Calculated properties

Crystal  Symmetry  Theory  Remark  Computed least direct gap [eV]  Computed band gap with spin-orbit coupling [eV]  Computed least direct gap with spin-orbit coupling [eV]
Tl3PrPm2Te6  C2/m  hybrid DFT (HSE06)  4f levels left out  1.80  0.82  1.63
Na3PaNb2N6  C2/m  hybrid DFT (HSE06)  -  2.40  2.25  2.38